First-principles data

| Crystal | Space group | Case | Functional | Specific surface energy [J m-2] |
|---|---|---|---|---|
| orthorhombic Al5 As2 P2 Sb1 | Imm2, #44 | (010) face, slab thickness = 8.1 Å | PBEsol | 0.79 |